Calculations on monoclinic TaAs2 (C2/m) (+2.25% shear strain between [010] and [001]) with GGA-PBEsol yield a strain energy of 3.020 meV per atom and a shear stress of 2.431 GPa.